Calculated properties

amorphous SiO<sub>2</sub> with 4.1 OH/nm², band of the Si-O stretch of O bonded to two Si (mixed with the O-Si stretch of SiH3 bonded to O; umbrella of SiH3 bonded to O; one mode per cell) at the reacting site before the step O-H* + O-SiH3* → (O)2SiH2* + H2 (earlier: SiH3(NiPr2) binds at O-H and loses NiPr2 as HNiPr2), 1.5 nm² cell by rev-vdW-DF2 (remark: not checked against measurements; one small patch, and a learned potential made the glass) => per-cell infrared absorption intensity for light polarized normal to the surface 47 km/mol
otherwise H-covered Si(001)-2×1, band of the symmetric Si-H stretch of SiH2 bonded to Cl and Ge (one mode per cell) at the reacting site after the step SiH2Cl2(g) → SiH2Cl* + Cl* (at the two atoms of one dimer (bare Si and bare Ge)), 2.4 nm² cell by GGA-PBEsol (remark: not checked against measurements; the product may have lower forms) => per-cell infrared absorption intensity for light polarized normal to the surface 0.3 km/mol